DFT results

r2SCAN predicts that Mg4MnAu5 [P4/mmm] has a states at the Fermi level per eV per atom of its element (Mn 3d) of 0.33 and a states at the Fermi level per eV per atom of its element (Au 5d) of 0.049.